When an N vacancy near the interface of SiO2 on GaN(1-100) (1.7 Å into the GaN from interface 1, at a site bonded to 4 Ga) is calculated with HSE06 (remark: one site in one model; this method missed its lab check), the Fermi-contact term A_iso for Ga-69, atom of highest spin density, q = 0 is 1600.8 MHz.
When a (V_O + 2H) defect near the interface of Al2O3 with the GaN(0001) substrate (1.1 Å into the amorphous Al2O3 from interface 1, the Ga face, (0001), of GaN against Al2O3) is calculated with HSE06 (remark: one site in one model; this method missed its lab check), the Fermi-contact term A_iso for Ga-69, atom of highest spin density, q = +1 is 2880.9 MHz.